{"formula": "amorphous InGaZnO4 (cooled at 270 K/ps)", "case": "O atom (bonded to 2 In and 1 Zn; 3.16 Å from the defect) at interstitial H (charge -1; as H on metal; nearest metals Zn at 1.7 Å, In at 1.9 Å, Ga at 2.9 Å, In at 3.1 Å and Ga at 3.5 Å)", "xc": "r²SCAN", "remark": "such values missed their lab check; a learned potential made the glass; usually not the lowest form at this charge; includes a lasting rearrangement of the glass", "¹⁷O quadrupolar coupling constant C_Q [MHz]": 4.20, "asymmetry parameter of the nuclear quadrupole interaction": 0.69}